| Crystal | Symmetry | Case | Method | Result |
|---|---|---|---|---|
| Nb3NaO6 | No. 71 | temperature: 300 | Boltzmann equation in r2SCAN | mean phonon Γ/ω at 300 K (r2SCAN BTE) 1.64 %; wave-like tunneling fraction of the lattice thermal conductivity at 300 K from the Boltzmann transport equation with r2SCAN 5.29 % |
| Sc4O4SeS2 | No. 7 | - | r2SCAN meta-GGA | bulk modulus K 110 GPa |